rev-vdW-DF2 run on reaction HfH(cyclo[CCHCHCHCH])(NH)Cl* → HfH(cyclo[CCHCHCHCH])(NH)* + Cl* on Hf/N-terminated HfN(100) finished: Hf-Cl distance in the transition state (breaking bond) = 3.35 Å, magnitude of the transition state's imaginary frequency (rigid slab) = 49 cm-1, net Bader charge on the adsorbate in the transition state = -1.53 e, zero-point correction to the forward barrier = 0.06 eV